First-principles data

We ran r2SCAN+rVV10 on orthorhombic Ca-Cu compound Ca2Cu (No. 62) and found that its rms displacement at 298 K (Ca, a) is 0.128 Å, its rms displacement at 298 K (Ca, b) is 0.133 Å, its rms displacement at 298 K (Ca, c) is 0.133 Å, its rms displacement at 298 K (Cu, a) is 0.140 Å, its rms displacement at 298 K (Cu, b) is 0.114 Å and its rms displacement at 298 K (Cu, c) is 0.130 Å. When monoclinic tin tungsten oxide Sn2WO5 (No. 14) is calculated with r2SCAN+rVV10, the rms displacement at 298 K (Sn, a) is 0.107 Å, the rms displacement at 298 K (Sn, b) is 0.116 Å, the rms displacement at 298 K (Sn, c) is 0.108 Å, the rms displacement at 298 K (W, a) is 0.084 Å, the rms displacement at 298 K (W, b) is 0.098 Å and the rms displacement at 298 K (W, c) is 0.082 Å. We ran DFT-r2SCAN on orthorhombic rubidium palladium fluoride RbPd2F5 (No. 74) and found that its rms displacement at 298 K (Rb, a) is 0.157 Å, its rms displacement at 298 K (Rb, b) is 0.130 Å, its rms displacement at 298 K (Rb, c) is 0.203 Å, its rms displacement at 298 K (Pd, a) is 0.113 Å, its rms displacement at 298 K (Pd, b) is 0.099 Å and its rms displacement at 298 K (Pd, c) is 0.110 Å. When trigonal nickel palladium fluoride Ni2PdF6 (No. 162) is calculated with r2SCAN+U, the rms displacement at 298 K (Ni, c) is 0.088 Å, the rms displacement at 298 K (Ni, perpendicular to c) is 0.075 Å, the rms displacement at 298 K (Pd, c) is 0.071 Å, the rms displacement at 298 K (Pd, perpendicular to c) is 0.074 Å, the rms displacement at 298 K (F, c) is 0.107 Å and the rms displacement at 298 K (F, perpendicular to c) is 0.097 Å. When tetragonal silver cadmium tin telluride Ag2CdSnTe4 (No. 121) is calculated with r2SCAN+rVV10, the rms displacement at 298 K (Te, c) is 0.140 Å and the rms displacement at 298 K (Te, perpendicular to c) is 0.151 Å. We ran r2SCAN+rVV10 on monoclinic niobium telluride Nb2Te3 (No. 12) and found that its rms displacement at 298 K (Nb, a) is 0.088 Å, its rms displacement at 298 K (Nb, b) is 0.097 Å, its rms displacement at 298 K (Nb, c) is 0.074 Å, its rms displacement at 298 K (Te, a) is 0.091 Å, its rms displacement at 298 K (Te, b) is 0.080 Å and its rms displacement at 298 K (Te, c) is 0.082 Å. When triclinic SrMgCo(PO4)2 (No. 2) is calculated with r2SCAN+U, the rms displacement at 298 K (O, a) is 0.093 Å, the rms displacement at 298 K (O, b) is 0.108 Å and the rms displacement at 298 K (O, c) is 0.100 Å. When orthorhombic lanthanum scandium sulfide LaScS3 (No. 62) is calculated with DFT-r2SCAN, the rms displacement at 298 K (S, a) is 0.091 Å, the rms displacement at 298 K (S, b) is 0.083 Å and the rms displacement at 298 K (S, c) is 0.085 Å.